Calculations on MoCl5 adsorbed on Si-terminated tetragonal MoSi2(112) precovered with 5.6 I per nm² (1.24 nm² cell) with RPBE//rev-vdW-DF2 (remark: the same calculation in rev-vdW-DF2 missed its lab check on clean surfaces; the surface itself rearranges; the layer rearranges into a higher form than its reference, and a lower one may exist; an adsorbed state may be short-lived; the search may have missed a lower arrangement of the layer; it binds differently on the clean surface) yield a ΔE_ads relative to the clean surface (positive = weaker adsorption) of 2.75 eV.
Calculations on atomic C adsorbed on Mo(110) precovered with 2.3 acac per nm² (1.75 nm² cell, acac: acetylacetonate) with r²SCAN+rVV10//rev-vdW-DF2 (remark: the same calculation in rev-vdW-DF2 missed its lab check on clean surfaces; the layer has a lower arrangement that the search missed; the clean surface's cell may differ in width) yield a ΔE_ads relative to the clean surface (positive = weaker adsorption) of -0.19 eV.
Calculations on the H adatom on Ru(10-15) with 1.8 1,3-cyclohexadiene molecules per nm² preadsorbed (1.69 nm² cell, chd: 1,3-cyclohexadiene) with optB88-vdW//rev-vdW-DF2 (remark: the same calculation in rev-vdW-DF2 missed its lab check on clean surfaces; the clean surface's cell may differ in width) yield a ΔE_ads relative to the clean surface (positive = weaker adsorption) of 0.03 eV.
Calculations on SiH₃N(CH₃)₂ on the Ni/Si-terminated (111) facet of NiSi after preadsorption of 1.9 Cp rings per nm² (1.54 nm² cell) with optB88-vdW//rev-vdW-DF2 (remark: the same calculation in rev-vdW-DF2 missed its lab check on clean surfaces; an adsorbed state may be short-lived; it may split as it lands; the clean surface's cell may differ in width) yield a ΔE_ads relative to the clean surface (positive = weaker adsorption) of 0.33 eV.
With r²SCAN+rVV10//rev-vdW-DF2, we obtain for CH₃O-precovered (7.9 nm⁻²), Si-terminated TaSi₂(10-12) with adsorbed Si₂H₆ (1.53 nm² cell) (remark: the same calculation in rev-vdW-DF2 missed its lab check on clean surfaces; the surface itself rearranges; the layer rearranges into a lower form than its reference; an adsorbed state may be short-lived; it may split as it lands; an adsorbate has partly split; the layer has a lower arrangement that the search missed; the search may have missed a lower arrangement of the layer; may include a further rebuilding of the surface; it binds differently on the clean surface) a ΔE_ads relative to the clean surface (positive = weaker adsorption) of 1.30 eV.
With r²SCAN+rVV10//rev-vdW-DF2, we obtain for CoCl_ad on the CoSi(100) facet terminated by both Co and Si and already bearing N(CH₃)₂ at a surface density of 3.4 nm⁻² (1.17 nm² cell) (remark: the same calculation in rev-vdW-DF2 missed its lab check on clean surfaces; the energy of spin polarization is rev-vdW-DF2's; the slab's lower magnetic state isn't used) a ΔE_ads relative to the clean surface (positive = weaker adsorption) of -0.46 eV.
With optB88-vdW//rev-vdW-DF2, we obtain for atomic H adsorbed on Rh(111) precovered with 1.9 (MeCp) per nm² (1.57 nm² cell) (remark: the same calculation in rev-vdW-DF2 missed its lab check on clean surfaces; the clean surface's cell may differ in width) a ΔE_ads relative to the clean surface (positive = weaker adsorption) of 0.03 eV.
Calculations on AlI₃ adsorbed on the Al/Sc-terminated (111) surface of Al₃Sc at an acetylacetonate precoverage of 2.5 nm⁻² (2.03 nm² cell, acac: acetylacetonate) with rev-vdW-DF2 (remark: this method missed its lab check on clean surfaces; the layer rearranges into a higher form than its reference, and a lower one may exist; an adsorbed state may be short-lived; the clean surface's cell may differ in width) yield a ΔE_ads relative to the clean surface (positive = weaker adsorption) of 0.95 eV.
With RPBE//rev-vdW-DF2, we obtain for HCO adsorbed on Ir(111) precovered with 1.2 (EtCp) per nm² (1.61 nm² cell) (remark: the same calculation in rev-vdW-DF2 missed its lab check on clean surfaces; the clean surface's cell may differ in width) a ΔE_ads relative to the clean surface (positive = weaker adsorption) of 0.21 eV.
With RPBE//rev-vdW-DF2, we obtain for SiH₂I on the Ni-terminated (100) surface of δ-Ni₂Si (axes b < a < c) bearing 2.9 CH₂CHCH₂ species per nm² (1.05 nm² cell) (remark: the same calculation in rev-vdW-DF2 missed its lab check on clean surfaces; a pose with a barely broken bond is lower; an adsorbed state may be short-lived) a ΔE_ads relative to the clean surface (positive = weaker adsorption) of 1.51 eV.